Calculated properties

Task: estimate the SOGGA11 result for Zr3Nb3Ir2 in Pmm2 (+3.38% shear strain between [100] and [001]).
Answer: DOS within ~0.2 eV of E_F 0.855 states/eV per atom

Q: What does DFT-LDA give for Al₅Ag₂ in C2/m?
A: The DOS within ~0.2 eV of E_F is 0.374 states/eV per atom.

Q: What does GGA-PBEsol give for TbTe (terbium monotelluride) in Fm3̄m ((110)-plane biaxial strain: -1%) (remark: doubtful: the cells may be in different spin or electronic states, so their differences needn't come from the stated change)?
A: The DOS within ~0.2 eV of E_F is 3.692 states/eV per atom, the Fermi velocity averaged over the Fermi surface is 0.875 10⁵ m/s, the spin polarization near the Fermi level is -89.61 %, the largest local magnetic moment (spin contribution) is 5.515 μ_B and the energy difference ΔE with respect to the unstrained lattice is -12.04 meV per atom.

Task: estimate the GGA-PBEsol result for NbTi2O6 in P312.
Answer: DOS within ~0.2 eV of E_F 0.633 states/eV per atom

Task: estimate the N12 result for ZrAgSn in P-62m (remark: doubtful).
Answer: DOS within ~0.2 eV of E_F 0.612 states/eV per atom

Task: estimate the vdW-DF-cx result for NiFe₂Mn in P4/mmm ((001)-plane biaxial strain: -0.8%) (remark: doubtful).
Answer: DOS within ~0.2 eV of E_F 1.116 states/eV per atom, Fermi velocity averaged over the Fermi surface 3.051 10⁵ m/s, spin polarization near the Fermi level 5.36 % and largest local magnetic moment (spin contribution) 1.735 μ_B

Q: What does M11-L give for W₂TaZrC₄ in C2/m?
A: The DOS within ~0.2 eV of E_F is 0.227 states/eV per atom.

Task: estimate the vdW-DF2 result for Sn₃Se₂Te₄ in P6̄m2 (cell parameters taken from Mo₃Se₂Te₄).
Answer: DOS within ~0.2 eV of E_F 0.661 states/eV per atom

Task: estimate the OFR2 result for D022 tantalum trialuminide.
Answer: DOS within ~0.2 eV of E_F 0.160 states/eV per atom and Fermi velocity averaged over the Fermi surface 3.234 10⁵ m/s

Q: What does optB88-vdW give for GaSnH₅ in Immm?
A: The DOS within ~0.2 eV of E_F is 0.158 states/eV per atom.

Q: What does GGA-PBEsol give for Ba5Mg in P4/mmm?
A: The DOS within ~0.2 eV of E_F is 1.682 states/eV per atom, the G_VRH is 6.25 GPa, the VRH Young's modulus is 15.37 GPa, the E − E(C2/m) is -3.67 meV per atom, the Poisson's ratio ν_H in the Hill approximation is 0.230 and the speed of sound (longitudinal, polycrystalline) is 2.174 km/s.

Task: estimate the HSE03 result for YPd5Al4 in P4/mmm (remark: doubtful).
Answer: DOS within ~0.2 eV of E_F 0.333 states/eV per atom